Simulation summary

At the HSE level, La2Pt4Sb3As (P-4m2) shows a calculated VBM–CBM gap of 0.0 eV.
According to r2SCAN+rVV10, C8H12CuN2O8S2 (P21/c) has a magnetization of 0.036 T.